First-principles data

Compound	Space group	Functional	Result
Ca3SbH(BH4)2	P21	GGA-PBEsol	calculated band gap 1.73 eV
Rb₂N₄OC	Fmm2	HSE	calculated band gap 5.88 eV
SrZnH4	I41/a	r²SCAN	change of the mean refractive index with pressure 12.00 10⁻³ per GPa; largest acousto-optic figure of merit for longitudinal sound 12.4 10⁻¹⁵ s³/kg; largest Brillouin figure n⁷p²/ρv 210 10⁻⁹ m² s/kg
Na3VOS3	R3m	r2SCAN+rVV10	density 2.47 g/cm³; energy above competing phases 48 meV/atom; cohesive energy 4.07 eV/atom
Li6AlSn	P4/mmm	r²SCAN	formation energy -0.24 eV/atom
CdPtLa	P6̄2m	r²SCAN	formation energy -0.95 eV/atom
Pd₄LiSiI₃	P4/mmm	r2SCAN+rVV10	formation energy -0.57 eV/atom
Hg₂MgSr	Fm3̄m	GGA-PBEsol	density 8.48 g/cm³; states at Fermi level 0.58 per eV per atom